First-principles data

Within HISS, interstitial Ga near the interface of amorphous HfO2 on amorphous In3GaZn2O8 (0.6 Å into the amorphous In3GaZn2O8 from interface 2, bonded to 6 O at charge +3) (remark: one site in one model; shallow levels aren't counted; includes a wider rearrangement of the stack) is found to have a stable charge state across the a-In3GaZn2O8 band gap of 3 e.